DFT results

surface-hydroxylated m-ZrO2(001) (7.5 OH_br/nm²), C atom (in C12H29N3Ta; bonded to N and 3 C) of the adsorbed product of the step O-H* + Ta(NtBu)(NEt2)3 → O-Ta(NtBu)(NEt2)2* + HNEt2, adsorption density 0.93 nm⁻² | PBEsol ΔSCF on r2SCAN+rVV10 geometries (remark: its lab check passed, but had no case like this; the product may have lower forms) | core-level C 1s binding energy (from the vacuum level of the adsorbate-free surface, calibrated to one measured line) 290.61 eV
bare RuAl(110) surface, C atom (bonded to O and 2 C) of intact adsorbed phenol, adsorption density 1.00 nm⁻² | PBEsol ΔSCF on r2SCAN+rVV10 geometries (remark: its lab check passed, but had no case like this) | core-level C 1s binding energy (from the Fermi level, calibrated to one measured line) 285.87 eV
amine-functionalized monoclinic HfO2(001) bearing 3.8 bridging NH2 and 3.8 bridging OH groups per square nanometer, C atom (bonded to 3 H and O) of intact adsorbed MeOH, adsorption density 0.95 nm⁻² | PBEsol ΔSCF on r2SCAN+rVV10 geometries (remark: its lab check passed, but had no case like this; the surface is metastable, as it has a lower form) | core-level C 1s binding energy (from the vacuum level of the adsorbate-free surface, calibrated to one measured line) 291.68 eV
amorphous InGaZnO4 with 6.9 OH per nm², C atom (in C7H11NZr; bonded to H, 2 C and Zr; one of 5 alike) of the adsorbed product of the step O-H* + O-Zr(C5H5)(NMe2)2* → (O)2Zr(C5H5)(NMe2)* + HNMe2 (earlier: ZrCp(NMe2)3 binds at O-H and loses NMe2 as HNMe2), coverage 0.86 per nm² | PBEsol ΔSCF on r2SCAN+rVV10 geometries (remark: its lab check passed, but had no case like this; one small patch, and a learned potential made the glass; the surface is metastable, as it has a lower form; the product may have lower forms) | core-level C 1s binding energy (from the vacuum level of the adsorbate-free surface, calibrated to one measured line) 289.91 eV
bare β-Si3N4 (10-10) surface, C atom (in C5H7O2; bonded to H and 2 C) of reacted acetylacetone (enol) (split into C5H7O2 (on Si) and H (on N)), adsorption density 0.76 nm⁻² | HSE06 ΔSCF on r2SCAN+rVV10 geometries (remark: its lab check passed, but had no case like this; other products may be lower; less sure, as electrons probably drifted into a level that the hole pulls down) | core-level C 1s binding energy (from the vacuum level of the adsorbate-free surface, calibrated to one measured line) 291.03 eV
bixbyite-phase In2O3 (111) surface after fluorination (3.4 × 10¹⁴ bridging F atoms/cm²), C atom (in C5HF6O2; bonded to 3 F and C; one of 2 alike) of reacted hexafluoroacetylacetone (enol) (split into C5HF6O2 (on In) and H (on O)), adsorption density 0.56 nm⁻² | HSE06 ΔSCF on r2SCAN+rVV10 geometries (remark: its lab check passed, but had no case like this; other products may be lower) | core-level C 1s binding energy (from the vacuum level of the adsorbate-free surface, calibrated to one measured line) 298.15 eV
Si(100)-(2×1), with one NH2 and one H on each dimer, and every NH2 on the same side of the row, C atom (bonded to 2 H, C and Al; one of 3 alike) of intact adsorbed AlEt3, coverage 0.85 per nm² | PBEsol ΔSCF on r2SCAN+rVV10 geometries (remark: its lab check passed, but had no case like this) | core-level C 1s binding energy (from the vacuum level of the adsorbate-free surface, calibrated to one measured line) 287.35 eV
α-cristobalite SiO2(101) with 4.9 single silanols per nm², C atom (in C5H5FeO3; bonded to H, O and 2 C; one of 2 alike) of the adsorbed product of the step O-Fe(C5H5)* + O3 → O-Fe(C5H5O3)* (earlier: FeCp2 binds at O-H and loses Cp as CpH), coverage 0.61 per nm² | r2SCAN ΔSCF on r2SCAN+rVV10 geometries (remark: its lab check passed, but had no case like this; the product may have lower forms; less sure, as electrons probably drifted into a level that the hole pulls down) | core-level C 1s binding energy (from the vacuum level of the adsorbate-free surface, calibrated to one measured line) 292.00 eV
hydroxylated anatase TiO2 (001) facet with 4.7 singly coordinated OH groups per nm², C atom (bonded to 2 C and N) of intact adsorbed aniline, adsorption density 0.78 nm⁻² | PBEsol ΔSCF on r2SCAN+rVV10 geometries (remark: the real surface's full reconstruction is left out) | core-level C 1s binding energy (from the vacuum level of the adsorbate-free surface, calibrated to one measured line) 291.31 eV
bare 4H-polytype SiC(11-20), C atom (bonded to 3 H and C) of intact adsorbed acetic acid, adsorption density 0.93 nm⁻² | HSE06 ΔSCF on r2SCAN+rVV10 geometries (remark: at best metastable, as a reacted form is lower) | core-level C 1s binding energy (from the vacuum level of the adsorbate-free surface, calibrated to one measured line) 290.07 eV | core-level C 1s binding-energy shift (relative to the substrate's own line) 2.17 eV
clean Pt(111) surface, C atom (in CH3Ga; bonded to 3 H and Ga) of reacted GaMe3 (split into CH3Ga (on Pt) and 2 × CH3 (on Pt)), adsorption density 0.94 nm⁻² | r2SCAN ΔSCF on r2SCAN+rVV10 geometries (remark: its lab check passed, but had no case like this; other products may be lower) | core-level C 1s binding energy (from the Fermi level, calibrated to one measured line) 283.58 eV
clean Cu(111) surface, C atom (in C4H10AlO; bonded to 3 H and C; one of 2 alike) of the adsorbed product of the step AlMe2(OiPr) → AlMe(OiPr)* + Me*, adsorption density 1.14 nm⁻² | PBEsol ΔSCF on r2SCAN+rVV10 geometries (remark: its lab check passed, but had no case like this; the product may have lower forms) | core-level C 1s binding energy (from the Fermi level, calibrated to one measured line) 284.61 eV
bare TiN(100) surface, C atom (bonded to 3 H and C) of intact adsorbed HNEtMe, adsorption density 0.86 nm⁻² | PBEsol ΔSCF on r2SCAN+rVV10 geometries (remark: its lab check passed, but had no case like this; the hole is probably overscreened in this small cell) | core-level C 1s binding energy (from the Fermi level, calibrated to one measured line) 286.24 eV
Y2O3(111) (bixbyite, clean surface), C atom (in C2H5O; bonded to 2 H, O and C) of reacted EtOH (split into C2H5O (on Y) and H (on O)), adsorption density 0.52 nm⁻² | PBEsol ΔSCF on r2SCAN+rVV10 geometries (remark: its lab check passed, but had no case like this; other products may be lower) | core-level C 1s binding energy (from the vacuum level of the adsorbate-free surface, calibrated to one measured line) 291.24 eV
clean Co(0001) surface, C atom (bonded to 2 H and 2 C; one of 2 alike) of intact adsorbed BuNH2, adsorption density 1.19 nm⁻² | RPBE ΔSCF on r2SCAN+rVV10 geometries (remark: its lab check passed, but had no case like this; the hole is probably overscreened in this small cell) | core-level C 1s binding energy (from the Fermi level, calibrated to one measured line) 285.04 eV
bare Cu2O(111) surface, C atom (bonded to H, O and 2 C) of intact adsorbed iPrOH, adsorption density 0.81 nm⁻² | HSE06 ΔSCF on r2SCAN+rVV10 geometries (remark: its lab check passed, but had no case like this; another termination may be more stable; the surface is metastable, as it has a lower form; includes a rearrangement of the slab; less sure, as electrons probably drifted into a level that the hole pulls down) | core-level C 1s binding energy (from the vacuum level of the adsorbate-free surface, calibrated to one measured line) 292.36 eV